Simulation summary

According to r²SCAN, Sr3Cu2O5 (space group Immm) has a mean atomic volume of 14.0 Å3/atom.

At the HSE06+D3 level, monoclinic C$_2$H$_4$O$_2$SSe (space group Pc) (-2% uniaxial strain along [010]) shows a calculated E$_g$ of 4.43 eV.

At the PBEsol level, rhombohedral InGeP (space group R3m) shows a density of electronic states g(E) within roughly 0.2 eV on either side of the Fermi level of 0.296 states/eV per atom and a ⟨v$_F$⟩ of 8.450 10⁵ m/s.

According to MACE-MPA-0 (machine-learned potential), cubic MnRhCoAl (space group P$\bar{4}$3m) has a v$_t$ (polycrystal) of 3.403 km s⁻¹ and a Debye temperature from elastic constants of 481.7 K.

At the HSE06+BSE level, scheelite strontium tungsten oxide (space group I4$_1$/a) (-3.6% biaxial strain in the (110) plane) shows a binding energy of the lowest Q = 0 exciton of 1.626 eV, a lowest bright exciton energy of 4.594 eV and a refractive index n at 589 nm with electron-hole interaction of 1.972. In experiments on unstrained SrWO4 (I41/a), the refractive index is 1.8618 (at 589 nm, in the basal plane).

According to PBEsol, monoclinic YHfFe$_2$CGe$_2$ (space group Cm) has a mean atomic volume of 14.6 Å3/atom.

According to r²SCAN, tetragonal Hf$_2$Ru$_3$N$_5$ (space group I4/mmm) (remark: doubtful: two programs disagree under PBEsol) has a maximum local spin moment of 1.173 μ_B.

At the r²SCAN level, BaAs3 (space group C2/m) (+2% uniaxial strain along [001], other dimensions held) shows an avg. NN distance r$_{NN}$ of 2.666 angstrom, a shortest Ba–X distance (X in the first shell) of 3.293 angstrom and a longest center-to-vertex distance in the Ba coordination polyhedron of 3.812 angstrom.